DFT results

Within MACE-MPA-0 (machine-learned potential), Hf<sub>9</sub>Mg<sub>2</sub>CaC<sub>3</sub> (P-3m1, no. 164) is found to have a shear modulus (Hill average) of 63.87 GPa, a Young's modulus (Hill average) of 164.9 GPa, an elastic constant C11 of 215.7 GPa, an elastic constant C12 of 88.49 GPa, an elastic constant C13 of 88.70 GPa and an elastic constant C33 of 218.1 GPa.